HSE12s gives a sheet of NbGeTe4 (Cmc21) (2 layers) a work function Φ of 4.70 eV.

rVV10 gives a sheet of NbWS3Se (P21/m) (1 layer) (remark: doubtful) a work function Φ of 5.98 eV.